According to rev-vdW-DF2, the reaction SiH3Cl* → SiH2Cl* + H* on Co/Si-terminated CoSi(100) (remark: not checked against measurements) has a reaction energy relative to isolated adsorbed species, without coadsorbate interactions of -0.18 eV.
At the r2SCAN+rVV10//rev-vdW-DF2 level, the reaction MoCp(CO)* → Mo(Cp)* + CO* on Mo(321) (remark: this method puts whole depositions too far uphill) shows a reaction energy relative to isolated adsorbed species, without coadsorbate interactions of 0.53 eV.
According to r2SCAN+rVV10//rev-vdW-DF2, the loss of one O atom from adsorbed OSiO to the Al/Rh-terminated RhAl(110) surface, leaving SiO* and O* (remark: not checked against measurements) has a reaction energy relative to isolated adsorbed species, without coadsorbate interactions of 0.42 eV.
According to r2SCAN+rVV10, the reaction Cl* + H* → HCl(g) (recombinative desorption) at neighbouring atoms of two dimers in one row (Ge-Cl and Ge-H) on otherwise clean Ge(001)-2×1 in which the first atom's dimer partner is one Sb atom (2.56 nm² surface cell) (remark: not checked against measurements) has a reaction energy including product desorption of 2.05 eV.
According to r2SCAN+rVV10//rev-vdW-DF2, the dissociation of adsorbed CH₃C(C)C(C)CHCHCC into adsorbed CH₂C(C)C(C)CHCHCC and H on Ru(0001) (remark: not checked against measurements) has a reaction energy relative to isolated adsorbed species, without coadsorbate interactions of -0.25 eV.
At the r2SCAN+rVV10//rev-vdW-DF2 level, the reaction Rh(CH3C(O)CHC(CH2)O)(acac)2* → Rh(acac)2* + CH3C(O)CHC(CH2)O* on Rh(211) (acac: acetylacetonate) (remark: this method puts whole depositions too far uphill; the slab's lower magnetic state isn't used) shows a reaction energy relative to isolated adsorbed species, without coadsorbate interactions of -0.78 eV.
At the optB88-vdW//rev-vdW-DF2 level, the reaction SiBrI* → SiI* + Br* on Si-terminated tetragonal MoSi2(112) (remark: not checked against measurements; the surface itself rearranges) shows a reaction energy relative to isolated adsorbed species, without coadsorbate interactions of -0.24 eV.
At the r2SCAN+rVV10//rev-vdW-DF2 level, the dissociation of adsorbed CH₃CH(CH₃)OH into adsorbed CH₃CH(CH₂)OH and H on Cu(111) (remark: not checked against measurements) shows a reaction energy relative to isolated adsorbed species, without coadsorbate interactions of 0.65 eV.
At the rev-vdW-DF2 level, the dissociation of adsorbed CH₃OH into adsorbed CH₂OH and H on Ni(111) (remark: not checked against measurements) shows a reaction energy relative to isolated adsorbed species, without coadsorbate interactions of 0.05 eV.
According to optB88-vdW//r2SCAN+rVV10, the reaction AsH3 → AsH2* + H* (with the H going to the surface's O, opening one of the surface's Si-O bonds) on dried amorphous SiO₂ with 1.4 × 10¹⁴ free OH/cm² and strained, exposed surface Si (1.45 nm² supercell) (remark: not checked against measurements; one patch of a glass that a learned potential made; the slab has a lower form) has a ΔE_rxn (separated reactants → adsorbed products) of -1.26 eV.
According to rev-vdW-DF2//r2SCAN+rVV10, the etch step *TiI2 + *I → TiI3(g) (the Ti is an adatom, and takes I from the terrace) on Ti(0001) at a terrace loading of 0.8 I/nm² (1.19 nm² surface cell) (remark: not checked against measurements; its electronic state is in doubt; r2SCAN+rVV10's magnetism here may be an artefact) has a ΔE_rxn before desorption of the products of 0.10 eV.
According to RPBE//r2SCAN+rVV10, the reaction H* + H* → H2(g) (recombinative desorption) at two bonded surface atoms (Ga-H and N-H) on otherwise unpassivated GaN(101̄0) surface (1.32 nm² surface cell) (remark: not checked against measurements) has a reaction energy including product desorption of 1.57 eV, an energy of reaction to the adsorbed products (desorption not included) of 1.61 eV and a desorption energy of the gas-phase product of -0.04 eV.
At the RPBE//rev-vdW-DF2 level, dissociation of adsorbed SiH₂F into SiH₂* and F* on Si-terminated CoSi₂(111) (remark: not checked against measurements) shows a reaction energy relative to isolated adsorbed species, without coadsorbate interactions of 0.15 eV.
At the optB88-vdW//rev-vdW-DF2 level, dissociation of adsorbed AlF₂I into AlFI* and F* on Al-terminated Al₃Ti(110) (remark: this method puts whole depositions too far uphill) shows a reaction energy relative to isolated adsorbed species, without coadsorbate interactions of 0.50 eV.
According to r2SCAN+rVV10//rev-vdW-DF2, the reaction Mo((CH3)3CN)2(N(CH3)2)2* → Mo((CH3)3CN)(N(CH3)2)2* + (CH3)3CN* on Mo/N-terminated β-Mo2N(001) (remark: this method puts whole depositions too far uphill) has a reaction energy relative to isolated adsorbed species, without coadsorbate interactions of -0.07 eV.
At the r2SCAN+rVV10 level, the reaction Mo(C6H6)* + H2 → MoH(C6H6·H)* on amorphous Al2O3 with 7.2 OH per nm², carrying the product of Mo(C6H6)2 → Mo(C6H6)* + C6H6 (1.11 nm² cell) (remark: not checked against measurements; one patch of a glass that a learned potential made; the precursor's own reaction is doubtful; the slab has a lower form) shows a ΔE_rxn (separated reactants → adsorbed products) of 0.05 eV.